diphosphorus trisulfide (Pnma, No. 62) | r2SCAN+D3(BJ) | CBM effective mass 0.35 m_0
BaZn$_{2}$Si$_{2}$O$_{7}$ (Cmcm, No. 63), +3% shear strain between [100] and [001] | r²SCAN | CBM effective mass 0.42 m_0
Li2HgSiSe4 (Ama2) | r²SCAN | CBM effective mass 0.15 m_0
In$_{2}$Hf$_{2}$O$_{7}$ (C2/m, No. 12) | r²SCAN | CBM effective mass 0.46 m_0
Sn$_{2}$MgO$_{3}$ (Pmn2$_{1}$, No. 31), +2% biaxial strain in the (001) plane | MVS | CBM effective mass 0.43 m_0
CClN (Imm2) | rev-vdW-DF2 (remark: doubtful) | CBM effective mass 1.12 m_0
BaInAlO$_{4}$ (I4mm, No. 107) | WC | CBM effective mass 0.25 m_0
RbAsH$_{4}$ (C2, No. 5) | GGA-PBEsol | CBM effective mass 0.44 m_0
AgHS (Pmc2$_{1}$, No. 26) | LDA | CBM effective mass 0.38 m_0
CdZn4S2Se3 (Imm2), -2% biaxial strain in the (100) plane | r²SCAN | CBM effective mass 0.15 m_0
hexagonal strontium nickelate, at 3 GPa | TASK | CBM effective mass 1.57 m_0
ordered ZnSn$_{0.5}$Ge$_{0.5}$N$_{2}$ (Pmn2$_{1}$, No. 31), +1.5% biaxial strain in the (010) plane | GGA-PBEsol | CBM effective mass 0.09 m_0
CsAlTe$_{2}$ (Ama2, No. 40) | r²SCAN | CBM effective mass 0.68 m_0
dinitrogen monoxide (Pnma, No. 62), +2.25% shear strain between [001] and [100] | HSE06+D3 (remark: doubtful: the differences between the cells may be largely numerical noise or rounding) | CBM effective mass 1.59 m_0
C$_{22}$H$_{12}$S$_{2}$ (P2$_{1}$, No. 4), at 6 GPa | rVV10 | CBM effective mass 1.26 m_0
K6Fe2O5 (Cm) | r²SCAN | CBM effective mass 0.94 m_0
Se$_{2}$S (P2$_{1}$, No. 4), -3.6% biaxial strain in the (001) plane, other dimensions held | HSE06+D3 (remark: doubtful) | CBM effective mass 0.51 m_0
Mg$_{4}$HgPbSe$_{4}$Te$_{2}$ (Cm, No. 8), -3% biaxial strain in the (010) plane | rSCAN | CBM effective mass 0.24 m_0
NiTa$_{2}$Cl$_{12}$ (P$\bar{1}$, No. 2), -3.6% uniaxial strain along [100] | HSE (remark: doubtful) | CBM effective mass 2.96 m_0
Lu$_{2}$Ge$_{2}$O$_{5}$ (P$\bar{3}$m1, No. 164), on the lattice of Sc2Ge2O5 | SG4 | CBM effective mass 0.36 m_0
sulfur(IV) oxide (Aea2, No. 41), at 0.5 GPa | GLLB-SC | CBM effective mass 3.04 m_0
rutile NiF2 (P42/mnm) | HSE (remark: not the ground state) | CBM effective mass 2.26 m_0
C$_{12}$H$_{16}$HgN$_{2}$S$_{8}$ (C2/m, No. 12) | rVV10 | CBM effective mass 1.44 m_0
Cs2Cu2HfTe4 (C222) | GGA-PBEsol (remark: doubtful) | CBM effective mass 0.66 m_0